DFT results

[transition-state theory on ωB97M-V//r2SCAN+rVV10] a-Al2O3 with a surface OH coverage of 7.2 per nm², reaction [C4H9O3P]H* + HfCl4 → [C4H9O3P]HfCl3* + HCl at a full inhibitor layer of butylphosphonic acid (bound by BuPO3H2 + OH* → PC4H10O3* + H2O; 5.4 per nm²), less one molecule per cell,, 1.11 nm² supercell, gas pressure 10 Pa (remark: not checked against measurements; a chelated product may be lower; one patch of a glass that a learned potential made; the reference layer relaxed to a lower form; the slab has a lower form; with estimated vibrations): log10 of the back-reaction rate constant in s⁻¹ at 250 °C = 10.4
[transition-state theory on optB88-vdW//r2SCAN+rVV10] clean Ru(0001), reaction HfCp(NMe2)3 → C11H22HfN3* + H* (by C-H scission; HfCp(NMe2)3 = (cyclopentadienyl)tris(dimethylamido)hafnium) at a full inhibitor layer of ethanol (bound by EtOH → C2H5O* + ½ H2; 5.7 per nm²), 1.57 nm² supercell, gas pressure 10 Pa (remark: not checked against measurements; a product has no bond to the surface, and might desorb; an unconfirmed saddle; the inhibitors move aside, over an unknown barrier; with estimated vibrations): log10 of the back-reaction rate constant in s⁻¹ at 250 °C = 10.7
[transition-state theory on optB88-vdW//r2SCAN+rVV10] clean W(110), reaction C6H6N* + H2 → aniline + H* at a full inhibitor layer of aniline (bound by aniline → C6H6N* + ½ H2; 2.0 per nm²), 1.48 nm² supercell, gas pressure 10 Pa (remark: r2SCAN+rVV10 missed its lab check on layers' densities and losses; a barrierless path may exist; the saddle covers only part of the step): log10 of the back-reaction rate constant in s⁻¹ at 250 °C = 6.3, log10 of the reactive sticking probability at 250 °C = -13.2
[transition-state theory on HSE06-D3(BJ)//r2SCAN+rVV10] amorphous Si3N4 surface with 4.3 NH2 nm⁻² and 4.3 NH nm⁻², reaction N-H* + Ru(EtCp)2 → N-Ru(EtCp)* + EtCpH (Ru(EtCp)2 = bis(ethylcyclopentadienyl)ruthenium), 1.16 nm² supercell, gas pressure 10 Pa (remark: r2SCAN+rVV10 missed its lab check on sticking probabilities; a higher saddle may lie on the way; a lower path may exist; its edge-sharing tetrahedra may be unusually reactive; one patch of a glass that a learned potential made; the slab has a lower form): log10 of the back-reaction rate constant in s⁻¹ at 250 °C = 9.3, log10 of the reactive sticking probability at 250 °C = -21.2
[transition-state theory on rev-vdW-DF2//r2SCAN+rVV10] clean Mo(110), reaction C4H10O3P* → C4H10O2P* + O* at a full inhibitor layer of butylphosphonic acid (bound by BuPO3H2 → PC4H10O3* + ½ H2; 5.9 per nm²), 1.54 nm² surface unit cell (remark: r2SCAN+rVV10 missed its lab check on layers' densities and losses; a structure isn't fully relaxed; other bonds change too; the products may lie far above their lowest places): log10 of the back-reaction rate constant in s⁻¹ at 250 °C = 0.1
[transition-state theory on r2SCAN+rVV10] a-HfO2 with a surface OH coverage of 6.7 per nm², reaction toluidine → toluidine* (which only swaps a proton with the surface; toluidine = p-toluidine), 1.19 nm² supercell, gas pressure 10 Pa (remark: this method missed its lab check on sticking probabilities; one patch of a glass that a learned potential made; other bonds change too; the step only swaps a proton, and leaves the molecule whole): log10 of the back-reaction rate constant in s⁻¹ at 250 °C = 2.1
[transition-state theory on r2SCAN+rVV10] a-SiO2 with a surface OH coverage of 4.1 per nm², reaction O-H* + Si(NCO)4 → O-Si(NCO)3* + HNCO, 1.45 nm² supercell, gas pressure 10 Pa (remark: this method missed its lab check on sticking probabilities; one patch of a glass that a learned potential made; the slab has a lower form): log10 of the back-reaction rate constant in s⁻¹ at 250 °C = 0.6, log10 of the reactive sticking probability at 250 °C = -9.5
[transition-state theory on r2SCAN+rVV10] clean (100)-oriented TiN surface, reaction MoO2Cl2 → MoO2Cl* + Cl* at a full inhibitor layer of pivalic acid (bound by tBuCOOH → C5H9O2* + ½ H2; 3.9 per nm²), 1.78 nm² supercell, gas pressure 10 Pa (remark: not checked against measurements; a product has no bond to the surface, and might desorb; its electronic state is in doubt; the reference layer relaxed to a lower form; with estimated vibrations): log10 of the back-reaction rate constant in s⁻¹ at 400 °C = 8.1